DFT results

compound  case  method  remark  0 K thermochemical threshold energy [eV]
the gas-phase dissociative electron attachment e⁻ + BCl2(OEt) → BCl(OEt) + Cl⁻  -  CCSD(T)//ωB97X-D3(BJ)  not checked against measurements  1.60
AlH(NiPr₂)⁺ formation from gas-phase AlH₂(NiPr₂) (e⁻ + AlH₂(NiPr₂) → AlH(NiPr₂)⁺ + H + 2e⁻)  -  PBE0-D3(BJ)//ωB97X-D3(BJ)  not checked against measurements  9.29
the gas-phase dissociative electron attachment e⁻ + i-C3F7OCH3 → CF3CF(O)CF3 + CH3⁻  parent molecule: heptafluoroisopropyl methyl ether  ωB97M-V//ωB97X-D3(BJ)  not checked against measurements  3.66
gas-phase dissociative ionization e⁻ + Ta(O)Me2 → TaMe2 + O⁺ + 2 e⁻  -  CCSD(T)//ωB97X-D3(BJ)  not checked against measurements; spin-contaminated  21.85
process WOF₄(g) + e⁻ → WOF₃(g) + F⁺(g) + 2e⁻  -  r2SCAN-D4//ωB97X-D3(BJ)  not checked against measurements  23.27
the gas-phase dissociative electron attachment e⁻ + MeC≡CMe → CH3CCCH2 + H⁻  parent molecule: 2-butyne  CCSD(T)//ωB97X-D3(BJ)  not checked against measurements  3.14
gas-phase negative ion formation via e⁻ + AsHF → AsF⁻ + H  -  B2GP-PLYP-D3(BJ)//ωB97X-D3(BJ)  not checked against measurements  1.76
gas-phase dissociative ionization e⁻ + Rh(Me-amd)(C2H4) → Rh(Me-amd) + C2H4⁺ + 2 e⁻  Me-amd: N,N'-dimethylacetamidinato  r2SCAN-D4//ωB97X-D3(BJ)  not checked against measurements; a ground state's spin is unsure  12.43